Computed values

* VBiSrO5 (space group No. 2): HSE06 formation energy -2.42 eV/atom
* LuYF6 (space group No. 225): PBEsol formation energy -4.06 eV/atom
* Pt2SrAs2 (space group No. 14): PBEsol formation energy -0.79 eV/atom
* Sn2Au3Sb2 (space group No. 12): vdW-DF3-opt1 (remark: doubtful: it includes the strain energy of another functional's geometry) formation energy -0.10 eV/atom
* Au2Cs3Br (space group No. 123): PBEsol formation energy -0.75 eV/atom
* Al3InO4 (space group Amm2): r2SCAN formation energy -2.35 eV/atom
* RbBaHgBi (space group F-43m): MS-PBEl (remark: doubtful: it includes the strain energy of another functional's geometry) formation energy -0.60 eV/atom
* Al4GaIr (space group No. 141): r²SCAN+rVV10+SOC (remark: doubtful: it includes the strain energy of another functional's geometry) formation energy -0.46 eV/atom
* Ta6PdPt (space group Pm-3): HSE06 formation energy -0.36 eV/atom
* In5PdDy3 (space group No. 189): r2SCAN formation energy -0.71 eV/atom
* Cu3NiSc4 (space group No. 123): r2SCAN formation energy -0.34 eV/atom
* Pt8Zr (space group No. 139): N12 (remark: doubtful: it includes the strain energy of another functional's geometry) formation energy -0.50 eV/atom
* Sn2Li4S5O (space group No. 8): PBEsol formation energy -1.03 eV/atom
* Pb4Cs4I7Cl5 (space group No. 6): TM (remark: doubtful: it includes the strain energy of another functional's geometry) formation energy -1.39 eV/atom
* Al8Cu2Ag3Ni (space group No. 6): HSE06 formation energy -0.10 eV/atom
* Mo3As2P (space group R32): SevenNet-l3i5 (machine-learned potential) formation energy -0.36 eV/atom
* Ba2As3P3 (space group No. 8): PBEsol formation energy -0.63 eV/atom
* GaAlSc8Y2N12 (space group No. 8): PET-OMat-S+D3(BJ) (machine-learned potential) formation energy -1.82 eV/atom
* SnSi3C2Ge2 (space group No. 156): MACE-MPA-0 (machine-learned potential) formation energy 0.38 eV/atom
* Zn3CdSe3Te (space group No. 156): LDA (remark: doubtful: it includes the strain energy of another functional's geometry) formation energy -0.51 eV/atom
* Co2CaSiP (space group No. 107): LDA (remark: doubtful: it includes the strain energy of another functional's geometry) formation energy -0.91 eV/atom
* Cu2SiSeTe2 (space group No. 36): MACE-MPA-0 (machine-learned potential) formation energy -0.14 eV/atom
* Co3Zr2Si4 (space group No. 64): LDA (remark: doubtful: it includes the strain energy of another functional's geometry) formation energy -0.83 eV/atom
* YbAuSb (space group P63mc): PBEsol formation energy -0.81 eV/atom
* Nb4Ta3CN6 (space group No. 107): PBEsol formation energy -1.09 eV/atom
* NiRu2Hf3 (space group No. 123): optPBE-vdW (remark: doubtful: it includes the strain energy of another functional's geometry) formation energy -0.67 eV/atom
* SnAlTi6C2 (space group No. 225): HSE06 formation energy -0.68 eV/atom
* Cs2K3NaI6 (space group Cm): SOGGA (remark: doubtful: it includes the strain energy of another functional's geometry) formation energy -1.56 eV/atom
* AlPd2Y2 (space group No. 127): HSE06 (remark: doubtful: it includes the strain energy of another functional's geometry) formation energy -0.96 eV/atom
* BiSn2Pd9 (space group No. 123): AM05 (remark: doubtful: it includes the strain energy of another functional's geometry) formation energy -0.45 eV/atom
* WSeTe (space group No. 59): optB86b-vdW (remark: doubtful: it includes the strain energy of another functional's geometry) formation energy -0.28 eV/atom
* IrCo2Mo2Si4 (space group No. 8): LDA (remark: doubtful: it includes the strain energy of another functional's geometry) formation energy -0.40 eV/atom